We ran DFT-HSE06 on the (010) surface of HfTa2MoC4 (C2/m) (4.7 Å film) (remark: doubtful: it includes the strain energy of another functional's geometry) and found that its γ_surf is 3.57 J/m2.
We ran DFT-r2SCAN on a (100) slab of orthorhombic AgPSe (#62) (film 18.4 angstroms in thickness) and found that its γ_surf is 0.22 J/m2.
We ran HSEsol on the (110) surface of TaRhAl2 (P4/mmm) (4.1 Å film) (remark: doubtful: it includes the strain energy of another functional's geometry) and found that its γ_surf is 2.17 J/m2.
We ran DFT-HSE06 on a (10-10) slab of hexagonal ScAuSn (#186) (film 15.7 angstroms in thickness) (remark: doubtful: it includes the strain energy of another functional's geometry) and found that its γ_surf is 1.42 J/m2.
We ran r2SCAN+SOC on a (111) slab of cubic Y6Al2C (#225) (film 11.1 angstroms in thickness) (remark: doubtful: it includes the strain energy of another functional's geometry) and found that its γ_surf is 1.07 J/m2.
We ran HSE12 on a (11-20) slab of rhombohedral La2Y3 (#166) (film 3.6 angstroms in thickness) (remark: doubtful: it includes the strain energy of another functional's geometry) and found that its γ_surf is 0.94 J/m2.
When a (100) slab of tetragonal Sc4TiN4 (#87) (film 13.9 angstroms in thickness) is calculated with HISS (remark: doubtful: it includes the strain energy of another functional's geometry), the γ_surf is 2.00 J/m2.
When the (10-10) surface of CaAg2Ga (R-3m) (5.2 Å film) is calculated with DFT (LDA) (remark: doubtful: it includes the strain energy of another functional's geometry), the γ_surf is 0.87 J/m2.